Calculated properties

We ran r²SCAN-D4/SMD//B3LYP-D4 on the aqueous cleavage of the In-P bond of In(OH)2(H2O)-PH2 (a cluster model of InP) by OH⁻ (6 further explicit waters, etchant at 1 mol/L, an alternative to the lowest path found, hydrolysis) (remark: this method missed its lab check; the metal has fewer neighbors than in many solids, so may react far more easily than its film; the metal may hold too few waters; ωB97M-V's barriers on metals are below measured ones) and found that its ΔG‡ at 25 °C (maximum rise in G from the reactants or any prior minimum) is 97.5 kJ/mol.